Calculated properties

Q: What does PBEsol give for Al$_{2}$Ru$_{3}$Si in P$\bar{3}$m1, trigonal?
A: The formation enthalpy is -0.72 eV/atom.

Task: estimate the PBE result for TaSi3C4 in P3m1.
Answer: D(E) averaged from about 0.2 eV below to about 0.2 eV above E$_{F}$ 0.340 states/eV per atom

Q: What does HSE06+D3(BJ) give for the (110) surface of γ-CuI in F-43m (10.6 Å film)?
A: The CBM depth below vacuum is 2.63 eV.
As measured, CuI (F-43m) has an electron affinity of 2.1 eV.

Q: What does rev-vdW-DF2 give for a neutral Mo vacancy (site 1 of 2) in Mo$_{2}$NbS$_{8}$W in P3m1, trigonal (36-atom simulation cell, with respect to the elemental phases) (remark: doubtful: it includes the strain energy of another functional's geometry)?
A: The formation energy E$_{f}$ is 6.77 eV.

Task: estimate the PBE+D3(BJ) result for a neutral O self-interstitial in cinnabar-type HgO (-0.75% biaxial strain in the (0001) plane, 24-atom supercell).
Answer: maximum change in position of a host atom 0.712 angstrom

Task: estimate the r²SCAN result for Al$_{2}$As$_{5}$GaIn$_{2}$ in R3m, rhombohedral.
Answer: volume per atom 25.0 A^3/atom

Task: estimate the PET-OMat-S (machine-learned potential) result for AlCrMo$_{4}$N$_{6}$ in R3, rhombohedral.
Answer: shear modulus (VRH average) 163.1 GPa, Hill-averaged Young's modulus 416.4 GPa, highest Γ-point phonon frequency of the simulation cell 647.2 1/cm, Poisson's ratio (Hill) 0.277, polycrystalline longitudinal elastic wave velocity v$_{l}$ 8.184 km/s and isotropic aggregate V$_{S}$ 4.548 km/s

Task: estimate the PBE+U result for a neutral Ti-on-Sr antisite in cubic SrTiO3 in Pm-3m (40-atom cell).
Answer: net μ$_{spin}$ per cell 1.998 μ_B and largest on-site spin moment 1.715 μ_B

Task: estimate the PBE+D3(BJ) result for AlAs (110) (16.2 Å slab).
Answer: theoretical E$_{gap}$ 0.97 eV
In the lab, bulk AlAs (F-43m) shows a band gap of 2.17 eV (300 K).

Q: What does r²SCAN give for a neutral Ir antisite on the Si site (5-fold site) in IrLaSi$_{3}$ in I4mm, tetragonal (25-atom supercell)?
A: The D(E) averaged from about 0.4 eV below to about 0.4 eV above E$_{F}$ is 0.325 states/eV per atom.

Task: estimate the PBEsol result for CsMn$_{2}$P$_{2}$ (101) in I4/mmm, tetragonal (3.6 Å slab).
Answer: mean nearest-neighbour (NN) spacing 2.456 angstrom, film thickness measured between the outermost atomic centers 2.406 angstrom and min. internuclear distance 2.202 angstrom

Task: estimate the rVV10 result for Mo$_{2}$S$_{8}$TiV in P$\bar{1}$, triclinic.
Answer: average distance from Ti to its 6 nearest neighbors 2.431 angstrom